{"compound": "CaS₁₆Ti₈", "space_group": "P-3m1", "method": "r2SCAN+rVV10", "⟨V_Bader⟩(Ca) [Å3]": 13.8, "⟨V_Bader⟩(Ti) [Å3]": 8.8, "⟨V_Bader⟩(S) [Å3]": 26.3}
{"compound": "LaRu₂Si₂", "space_group": "I4/mmm", "method": "r2SCAN meta-GGA", "⟨V_Bader⟩(La) [Å3]": 20.5, "⟨V_Bader⟩(Ru) [Å3]": 19.4, "⟨V_Bader⟩(Si) [Å3]": 15.0}
{"compound": "Ni₈Pt₂Si", "space_group": "C2/m", "method": "r2SCAN meta-GGA", "⟨V_Bader⟩(Ni) [Å3]": 10.3, "⟨V_Bader⟩(Pt) [Å3]": 16.2, "⟨V_Bader⟩(Si) [Å3]": 10.9}
{"compound": "Ca3YAu4", "space_group": "Im-3m", "method": "r2SCAN meta-GGA", "⟨V_Bader⟩(Ca) [Å3]": 13.5, "⟨V_Bader⟩(Y) [Å3]": 16.2, "⟨V_Bader⟩(Au) [Å3]": 32.2}
{"compound": "AuGa₂Zr₂", "space_group": "P4/mbm", "method": "r2SCAN meta-GGA", "⟨V_Bader⟩(Zr) [Å3]": 15.7, "⟨V_Bader⟩(Au) [Å3]": 25.4, "⟨V_Bader⟩(Ga) [Å3]": 17.6}
{"compound": "ScTe₃Y", "space_group": "P2₁/m", "method": "r2SCAN+rVV10", "⟨V_Bader⟩(Y) [Å3]": 16.4, "⟨V_Bader⟩(Sc) [Å3]": 11.9, "⟨V_Bader⟩(Te) [Å3]": 44.7}
{"compound": "Y2Co3Ga", "space_group": "P63/mmc", "method": "r2SCAN meta-GGA", "⟨V_Bader⟩(Y) [Å3]": 15.0, "⟨V_Bader⟩(Co) [Å3]": 16.8, "⟨V_Bader⟩(Ga) [Å3]": 19.2}
{"compound": "Zr4Mo2In3C3", "space_group": "C2/c", "method": "r2SCAN meta-GGA", "⟨V_Bader⟩(Zr) [Å3]": 13.9, "⟨V_Bader⟩(Mo) [Å3]": 16.5, "⟨V_Bader⟩(In) [Å3]": 25.0, "⟨V_Bader⟩(C) [Å3]": 12.4}
{"compound": "OSn₂Zr₆", "space_group": "P4/mnc", "method": "r2SCAN meta-GGA", "⟨V_Bader⟩(Zr) [Å3]": 18.3, "⟨V_Bader⟩(Sn) [Å3]": 30.0, "⟨V_Bader⟩(O) [Å3]": 10.6}
{"compound": "Ba₂CuPd₄Sn₃", "space_group": "P-4m2", "method": "r2SCAN meta-GGA", "⟨V_Bader⟩(Ba) [Å3]": 25.9, "⟨V_Bader⟩(Pd) [Å3]": 23.7, "⟨V_Bader⟩(Cu) [Å3]": 17.3, "⟨V_Bader⟩(Sn) [Å3]": 23.7}
{"compound": "MoS₂Se₄W₂", "space_group": "P3m1", "method": "r2SCAN+rVV10", "⟨V_Bader⟩(W) [Å3]": 14.0, "⟨V_Bader⟩(Mo) [Å3]": 12.8, "⟨V_Bader⟩(Se) [Å3]": 24.1, "⟨V_Bader⟩(S) [Å3]": 23.1}
{"compound": "Au₃In₂Pd₂", "space_group": "C2/m", "method": "r2SCAN meta-GGA", "⟨V_Bader⟩(Pd) [Å3]": 16.8, "⟨V_Bader⟩(Au) [Å3]": 19.6, "⟨V_Bader⟩(In) [Å3]": 15.5}
{"compound": "Au3P", "space_group": "Pmmn", "method": "r2SCAN meta-GGA", "⟨V_Bader⟩(Au) [Å3]": 19.5, "⟨V_Bader⟩(P) [Å3]": 15.4}
{"compound": "CuIrPt₂", "space_group": "R-3m", "method": "r2SCAN meta-GGA", "⟨V_Bader⟩(Ir) [Å3]": 14.7, "⟨V_Bader⟩(Pt) [Å3]": 15.6, "⟨V_Bader⟩(Cu) [Å3]": 10.9}
{"compound": "AgAu₄La₂Zn₃", "space_group": "P-4m2", "method": "r2SCAN meta-GGA", "⟨V_Bader⟩(La) [Å3]": 22.7, "⟨V_Bader⟩(Ag) [Å3]": 20.3, "⟨V_Bader⟩(Au) [Å3]": 25.1, "⟨V_Bader⟩(Zn) [Å3]": 15.0}
{"compound": "C₂₀H₃₄N₄O₁₈U₂", "space_group": "P-1", "method": "r2SCAN+rVV10", "⟨V_Bader⟩(N) [Å3]": 9.2, "⟨V_Bader⟩(H) [Å3]": 5.3, "⟨V_Bader⟩(U) [Å3]": 14.6, "⟨V_Bader⟩(C) [Å3]": 6.8, "⟨V_Bader⟩(O) [Å3]": 17.0}